Simulation summary

wurtzite aluminium nitride (P6_3mc), S–Li defect pair (S_{N}–Li_{Al}), charge -1, atom: Al with 3 N at 1.86 to 1.87 Å and 1 S at 2.18 Å, 2.2 Å from the defect
functional: r2SCAN meta-GGA
Al Bader charge q (ground state): 2.37 e
change in Al Bader charge relative to the perfect crystal: -0.03 e

alpha-aluminum(III) oxide, Zn–F defect pair (Zn_{Al}–F_{O}), charge -2, atom: Al with 1 F at 1.77 Å and 5 O at 1.89 to 2.05 Å, 1.8 Å from the defect
functional: r2SCAN meta-GGA
Al Bader charge q (ground state): 2.51 e
change in Al Bader charge relative to the perfect crystal: -0.01 e